compound; symmetry; system; method; electron work function [eV]
La3 Ni2 Rh1 Sn3; -; (101̄0)-oriented slab, with a thickness of about 13 Å, orientation given in the ordered crystal's own axes; SG4; 2.60
BaAg2Zn2; I4/mmm; (100) surface, 9.4 Å film; LDA; 3.52